First-principles data

r2SCAN gives LaNiSi [I4$_1$md, No. 109] (temperature: 1400, phases: both) a DFT-MD volume of the crystalline solid at 1400 K of 21.39 Å³ per atom.